{"compound": "InGaAlN3", "space_group": "Cm, no. 8", "system": "(001) biaxial strain, ε = -0.5%", "method": "PBE0@PBE", "calculated energy band gap [eV]": 3.13}